Compound & System & Functional & Remark & Result \\
\hline
protonolysis reaction AlCl3(g) + HI(g) → AlCl2I(g) + HCl(g) & - & PBE0-D3(BJ)//ωB97X-D3(BJ) & the same calculation in ωB97M-V missed its lab check on activation energies; the saddle lies below the separated products & singlet TS enthalpy relative to isolated reactants (T = 298 K) -20.1 kJ mol⁻¹ \\
the gas-phase reaction BCl2(NHEt) → BHCl2 + HN=CHMe & - & ωB97M(2)//PBE0-D3(BJ) & not checked against measurements & enthalpy of activation at 298 K (one step) 245.4 kJ mol⁻¹ \\
protonolysis reaction AlCl3(g) + HCOOH(g) → Al(HCOO)Cl2(g) + HCl(g) & - & CCSD(T)//ωB97X-D3(BJ) & the same calculation in ωB97M-V missed its lab check on activation energies & singlet TS enthalpy relative to isolated reactants (T = 298 K) -27.5 kJ mol⁻¹ \\
gas-phase abstraction from Ga(CH3)3 by CH3 to form Ga(CH2)(CH3)2 and CH4 & - & PBE0-D3(BJ)//ωB97X-D3(BJ) & the same calculation in ωB97M-V missed its lab check on activation energies & enthalpy of activation at 298 K (doublet pathway, from separated reactants) 32.6 kJ mol⁻¹ \\
gas-phase activation of NH3 by Ir(acac)(CO) to give the oxidative-addition product IrH(acac)(NH2)(CO) & acac: acetylacetonate & r2SCAN-D4//ωB97X-D3(BJ) & the same calculation in ωB97M-V missed its lab check on activation energies & singlet TS enthalpy relative to isolated reactants (T = 298 K) -82.8 kJ mol⁻¹ \\
protonolysis reaction Al(C2H5)3(g) + HI(g) → Al(C2H5)2I(g) + C2H6(g) & - & ωB97M-V//ωB97X-D3(BJ) & this method missed its lab check on activation energies & singlet TS enthalpy relative to isolated reactants (T = 298 K) -3.9 kJ mol⁻¹ \\
the gas-phase reaction SiH3Cl + HF → SiH2FCl + H2 & - & PBE0-D3(BJ) & not checked against measurements; the barrier from the reactants' complex may be much higher & enthalpy of activation at 298 K (one step, relative to separated reactants) 106.6 kJ mol⁻¹; activation entropy ΔS‡ at 298 K and 1 bar, elementary step, referenced to the isolated reactants -130 J/(mol K) \\
the gas-phase reaction SiHMe3 → SiMe2 + CH4 & - & ωB97M-V//PBE0-D3(BJ) & this method missed its lab check & enthalpy of activation at 298 K (one step) 317.6 kJ mol⁻¹; one-step Gibbs energy of the transition state relative to the reactants at 298 K and 1 bar 314 kJ mol⁻¹; one-step Gibbs energy of the transition state relative to the reactants at 500 K and 1 bar 312 kJ mol⁻¹; one-step Gibbs energy of the transition state relative to the reactants at 700 K and 1 bar 311 kJ mol⁻¹ \\
gas-phase reaction Rh(MeCp)(chd) + NH3 → Rh(NH2)(chd) + MeCpH & chd: 1,3-cyclohexadiene & r2SCAN-D4//PBE0-D3(BJ) & not checked against measurements; the saddle lies below the separated products; the barrier from the reactants' complex may be much higher & enthalpy of activation at 298 K (one step, relative to separated reactants) 131.2 kJ mol⁻¹ \\
gas-phase reaction SbH2(OMe) → SbH + MeOH & - & ωB97M(2)//PBE0-D3(BJ) & not checked against measurements; the products need a change of spin & enthalpy of activation at 298 K (one step) 195.7 kJ mol⁻¹ \\
gas-phase reaction SnH3(SiH3) → SnH2 + SiH4 & - & ωB97M-V//PBE0-D3(BJ) & not checked against measurements & enthalpy of activation at 298 K (one step) 143.0 kJ mol⁻¹; one-step Gibbs energy of the transition state relative to the reactants at 298 K and 1 bar 142 kJ mol⁻¹; one-step Gibbs energy of the transition state relative to the reactants at 500 K and 1 bar 142 kJ mol⁻¹; one-step Gibbs energy of the transition state relative to the reactants at 700 K and 1 bar 143 kJ mol⁻¹ \\
protonolysis reaction SiCl4(g) + HN(CH3)2(g) → SiCl3N(CH3)2(g) + HCl(g) & - & ωB97M-V//ωB97X-D3(BJ) & this method missed its lab check on activation energies & singlet TS enthalpy relative to isolated reactants (T = 298 K) 30.5 kJ mol⁻¹ \\
gas-phase reaction Zr(NHiPr)(NMe2)3 → ZrH(NMe2)3 + HN=CMe2 & - & ωB97M-V//PBE0-D3(BJ) & not checked against measurements; the saddle lies below the separated products & enthalpy of activation at 298 K (one step) 137.5 kJ mol⁻¹; one-step Gibbs energy of the transition state relative to the reactants at 298 K and 1 bar 142 kJ mol⁻¹; one-step Gibbs energy of the transition state relative to the reactants at 500 K and 1 bar 144 kJ mol⁻¹; one-step Gibbs energy of the transition state relative to the reactants at 700 K and 1 bar 146 kJ mol⁻¹ \\
gas-phase reaction MoOF4 + SiCl(OSiH3)3 → Mo(OSi(OSiH3)3)ClF4 & second reactant: a molecular model of a chloride; surface modeled: silica & r2SCAN-D4//ωB97X-D3(BJ) & not checked against measurements & singlet TS enthalpy relative to isolated reactants (T = 298 K) 95.8 kJ mol⁻¹ \\
the gas-phase ligand exchange RhCl3 + Zn(C2H5)2 → Rh(C2H5)Cl2 + Zn(C2H5)Cl & - & ωB97M-V//ωB97X-D3(BJ) & not checked against measurements; a ground state's spin is unsure & singlet TS enthalpy relative to isolated reactants (T = 298 K) -34.3 kJ mol⁻¹ \\
gas-phase abstraction Ru(EtCp)(dmpd) + OH → Ru(CH3C(CH2)CHC(CH2)CH2)(EtCp) + H2O & dmpd: 2,4-dimethylpentadienyl & PBE0-D3(BJ)//ωB97X-D3(BJ) & the same calculation in ωB97M-V missed its lab check on activation energies; part of the path wasn't followed, so the barrier may be higher & enthalpy of activation at 298 K (doublet pathway, from separated reactants) -21.0 kJ mol⁻¹ \\